{"formula": "(001) face of silicon (2×1 structure, rest of the surface covered with H)", "case": "band of the wag of SiH2 bonded to Cl and Sn (one mode per cell) at the reacting site after the step SiH2Cl2(g) → SiH2Cl* + Cl* (at the two atoms of one dimer (bare Si and bare Sn)), 2.4 nm² cell", "xc": "rev-vdW-DF2", "remark": "not checked against measurements; the product may have lower forms", "infrared intensity (per cell, field normal to the surface) [km/mol]": 130}
{"formula": "a-SiO2 (4.1 OH/nm²)", "case": "band of the Si-O stretch of OH bonded to Si (mixed with the bend of OH bonded to Si; motion of the slab's own bonds; one mode per cell) at the reacting site after the step O-H* + SiH2I2 → O-SiH2I* + HI, 1.5 nm² cell", "xc": "PBEsol", "remark": "not checked against measurements; one small patch, and a learned potential made the glass; the product may have lower forms; rough, from few k-points", "infrared intensity (per cell, summed over both in-plane directions) [km/mol]": 300}
{"formula": "β-Si3N4(0001) with 6.0 NH2 and 6.0 NH per nm²", "case": "band of the N-H stretch of hydrogen-bonded NH bonded to two Si (the lower in wavenumber of 2 such; one mode per cell) at the reacting site after the step N-H* + SiMe3Cl → N-SiMe2Cl* + CH4, 1.5 nm² cell", "xc": "PBEsol", "remark": "not checked against measurements; the product may have lower forms", "infrared intensity (per cell, field normal to the surface) [km/mol]": 110}
{"formula": "clean monoclinic HfO2(-111) surface", "case": "band of the skeletal bend at Mo bonded to Cl and four O (mixed with the skeletal bend at Hf bonded to seven O; one mode per cell) at the reacting site after the step MoO2Cl2 → MoO2Cl* + Cl*, 1.3 nm² cell", "xc": "r2SCAN+rVV10", "remark": "not checked against measurements; the product may have lower forms", "infrared intensity (per cell, field normal to the surface) [km/mol]": 28}
{"formula": "hydroxylated α-Al2O3(0001), with 15.3 bridging OH per nm²", "case": "band of the symmetric Si-C stretch of CH3 bonded to Si (mixed with the skeletal bend at Al bonded to six O; one mode per cell) at the reacting site after the step O-H* + SiMe3Cl → O-SiMe3* + HCl, 1.4 nm² cell", "xc": "PBEsol", "remark": "not checked against measurements; the product may have lower forms; less sure, as it couples to atoms that were held; rough, from few k-points", "infrared intensity (per cell, summed over both in-plane directions) [km/mol]": 36}
{"formula": "AlN(10-10) slab with a single H adsorbed on every top-layer N and a single NH2 on every top-layer Al", "case": "band of the rock of NH2 bonded to Al (mixed with the Al-N stretch of NH2 bonded to Al; 6 modes per cell) at the reacting site before the step N-H* + MoO2Cl2 → N-MoO2Cl* + HCl, 0.9 nm² cell", "xc": "PBEsol", "remark": "not checked against measurements", "infrared intensity (per cell, field normal to the surface) [km/mol]": 62}
{"formula": "Si0.5Ge0.5(100)-(2×1):H (one H bonded to each dimer atom)", "case": "band of the bend of SiH bonded to two Ge and Si (4 modes per cell) at the reacting site before the step Si-H* + Hf(NMe2)4 → Si-Hf(NMe2)3* + HNMe2, 1.2 nm² cell", "xc": "r2SCAN+rVV10", "remark": "not checked against measurements; this method's intensities are noisy on Si and Ge, and weak ones by twofold or more; one random arrangement of the alloy", "infrared intensity (per cell, field normal to the surface) [km/mol]": 1.0}
{"formula": "(-111) facet of monoclinic ZrO2 hydroxylated to 4.5 bridging OH sites per nm²", "case": "band of the O-H stretch of OH bonded to two Zr (the lower in wavenumber of 2 such; one mode per cell) at the reacting site after the step O-H* + HfCl4 → O-HfCl3* + HCl, 1.3 nm² cell", "xc": "PBEsol", "remark": "not checked against measurements; the product may have lower forms; rough, from few k-points", "infrared intensity (per cell, summed over both in-plane directions) [km/mol]": 170}